β-phase Si3N4(0001) with mixed surface termination, 6.0 OH plus 6.0 NH per nm², etch step (*N)2(*NH)SiF + HF(g) + H2O(g) → (*N)(*NH)SiF2 + *NH + H2O(g) (HF breaking the Si-N back bond (to *N), with H2O as the proton's relay), A = 1.50 nm² per surface cell by RPBE//r2SCAN+rVV10 (remark: not checked against measurements; a better way to the gas may need less; the surface is metastable, as it has a lower form) => desorption energy of the volatile product 0.19 eV
Si(110), with one H on each top Si atom, etch step (*Si)(*SiH)2SiH + HBr(g) → (*Si)(*SiH)2SiBr + H2(g) (HBr replacing H), 1.25 nm² cell by r2SCAN+rVV10 (remark: not checked against measurements; includes a rearrangement after desorption) => desorption energy E_des of the volatile product -0.77 eV
hydroxylated α-quartz SiO2(0001) with 9.7 geminal silanols per nm², etch step (*O)2Si(OH)2 + HF(g) + NH3(g) → (*O)SiF(OH)2 + *OH + NH3(g) (HF breaking the Si-O back bond, with NH3 as the proton's relay), A = 1.44 nm² per surface cell by ωB97M-V//r2SCAN+rVV10 with a CCSD(T) cluster correction (remark: not checked against measurements; a better way to the gas may need less) => desorption energy of the volatile product 0.57 eV
otherwise clean Si(001)-2×1, with its top three layers of Ge, reaction H* + H* → H2(g) (recombinative desorption) at neighbouring atoms of two dimers in one row (Ge-H and Ge-H), lateral cell area of 2.36 nm² by RPBE//r2SCAN+rVV10 (remark: not checked against measurements; a state with two lone dangling bonds may have a lower, spin-polarized form; includes a rearrangement after desorption) => desorption energy of the gas-phase product -0.28 eV
hydroxylated m-HfO2(-111) (2.3 terminal OH/nm², 2.3 bridging OH/nm², 2.3 H2O/nm²), etch step *Hf + *OH + HF(g) → *Hf-F + H2O(g) (HF turning OH into H2O), A = 1.31 nm² per surface cell by rev-vdW-DF2//r2SCAN+rVV10 (remark: not checked against measurements; a better way to the gas may need less) => desorption energy of the volatile product 1.01 eV